Computed values

Within DFT-r2SCAN, AlN in P63mc (wurtzite structure, in shear on (10-10) along [0001], other stresses relaxed) (remark: past the first instability in r2SCAN) is found to have a d(Al–N) of the most stretched bond at shear strain γ = 28% of 2.032 Å, a d(Al–N) of the most stretched bond at shear strain γ = 31.5% of 2.037 Å, a d(Al–N) of the most stretched bond at shear strain γ = 32.4% of 2.036 Å and a d(Al–N) of the most stretched bond at shear strain γ = 33.2% of 2.009 Å.